Computed values

Task: estimate the MS0 result for a neutral native S interstitial (S_i) in RbHS (rubidium hydrosulfide) (Cmcm, no. 63) (24-atom host supercell, chemical potentials taken from the elemental phases) (remark: doubtful: it includes the strain energy of another functional's geometry).
Answer: energy of formation 0.51 eV

Task: estimate the DFT (r2SCAN) result for a neutral vacancy on the Zn sublattice (V_Zn) in ordered Mg0.5Zn0.5Te (Pnma, no. 62) (calculated in a cell of 32 atoms).
Answer: average outward relaxation of the first-neighbor shell around the defect -0.011 Å and maximum atomic displacement in the host lattice 0.276 Å

Q: What does DFT-PBEsol give for a Li-for-Mn substitution (Li_Mn) in CsMnAs (P4/nmm, no. 129) (1 of 8 replaced)?
A: The average distance from the dopant site to its 4 nearest neighbors is 2.519 Å.

Q: What does MGGAC give for Ba2TaO4(001) (I4/mmm, no. 139) (6.6 Å thin film) (remark: doubtful)?
A: The workfunction is 2.68 eV.